{"compound": "clean W(110) surface", "system": "tetrakis(ethylmethylamido)hafnium adsorbed on a full inhibitor layer of ethanol (bound by EtOH → C2H5O* + ½ H2; 6.7 per nm²), less one molecule per cell,, in-plane cell area 1.48 nm²", "method": "optB88-vdW//r2SCAN+rVV10", "remark": "not checked against measurements; the reference layer relaxed to a lower form", "molecular E_ads, negative for exothermic adsorption [eV]": -1.06}
{"compound": "clean Mo(110) surface", "system": "bis(tert-butylimido)bis(dimethylamido)molybdenum adsorbed on a full inhibitor layer of (dimethylamino)trimethylsilane (bound by SiMe3(NMe2) → SiC5H14N* + ½ H2; 2.0 per nm²), less one molecule per cell,, in-plane cell area 1.54 nm²", "method": "r2SCAN+rVV10", "remark": "not checked against measurements", "molecular E_ads, negative for exothermic adsorption [eV]": -3.26}
{"compound": "clean Ru(0001) surface", "system": "(1-ethyl-1,4-cyclohexadiene)(ethylbenzene)ruthenium adsorbed on a full inhibitor layer of acetic acid (bound by AcOH → C2H3O2* + ½ H2; 7.6 per nm²), in-plane cell area 1.57 nm²", "method": "optB88-vdW//r2SCAN+rVV10", "remark": "not checked against measurements", "molecular E_ads, negative for exothermic adsorption [eV]": -0.68}
{"compound": "amorphous HfO₂ surface with an OH density of 6.7 nm⁻²", "system": "bis(cyclopentadienyl)dimethylhafnium adsorbed on a full inhibitor layer of bis(dimethylamino)dimethylsilane (bound by SiMe2(NMe2)2 + H* → SiC4H12N* + C2H7N; 1.7 per nm²), less one molecule per cell,, in-plane cell area 1.19 nm²", "method": "r2SCAN+rVV10", "remark": "not checked against measurements; one patch of a glass that a learned potential made", "molecular E_ads, negative for exothermic adsorption [eV]": -1.17}